Simulation summary

We ran r2SCAN+rVV10 on the reaction Hf(NMe2)4 → Hf(NMe2)3* + NMe2* (Hf(NMe2)4 = tetrakis(dimethylamido)hafnium) at a full inhibitor layer of (dimethylamino)dimethyl(octyl)silane (bound by SiMe2(nOct)(NMe2) → SiC11H26N* + CH3*; 1.3 per nm²) on clean W(110) (1.48 nm² cell) (remark: an unconfirmed saddle; the inhibitors move aside, over an unknown barrier) and found that its Bader charge of the reacting W atom at the transition state is 0.35 e, its Bader charge of the reacting Hf atom at the transition state is 2.35 e and its Bader charge of the reacting N atom at the transition state is -1.18 e.